{"formula": "Sc2ZrAs2", "sg": "P4/mbm", "xc": "r²SCAN", "number of electrons in occupied 4p states per As atom": 3.9, "As 4p-band center vs. EF (occupied states) [eV]": -3.65}
{"formula": "IrZnGe", "sg": "P4/nmm", "xc": "r²SCAN", "V/N [Å³/atom]": 16}
{"formula": "ZnFeNpO6", "sg": "P-31c", "xc": "r2SCAN+U", "Np–O nearest-neighbor distance [Å]": 2.02, "Fe–O nearest-neighbor distance [Å]": 2.04, "Zn–O nearest-neighbor distance [Å]": 2.09}
{"formula": "KLiMnBr6", "sg": "P312", "xc": "r2SCAN+U+rVV10", "magnetic moment per atom [μB per atom]": 0.3}